Computed values

hydroxylated anatase TiO2(001) surface (4.7 terminal OH/nm²), surface Ti atom (bonded to 5 O, and to I of the adsorbate; 1.6 Å below the adsorbate-free surface's top heavy atom; one of 3 alike) beside intact adsorbed HfI4, surface coverage 0.78 nm⁻²; HSE06 ΔSCF on r²SCAN+rVV10 geometries (remark: its lab check passed, but had no case like this; the real surface's full reconstruction is left out; less sure, as electrons probably drifted into a level that the hole pulls down; less sure for a transition metal in a compound); core-level Ti 2p3/2 binding-energy shift (relative to the substrate's own line): -0.46 eV
clean (100)-oriented TiN surface, surface Ti atom (bonded to 5 N, and to C of the adsorbate; 0.1 Å below the adsorbate-free surface's top heavy atom) beside the adsorbed product of the step W(CO)6 → W(CO)5* + CO*, surface coverage 0.86 nm⁻²; RPBE ΔSCF on r²SCAN+rVV10 geometries (remark: its lab check passed, but had no case like this; the program warned about the relaxation's electronic state; the product may have lower forms); core-level Ti 2p3/2 binding-energy shift (relative to the substrate's own line): -0.09 eV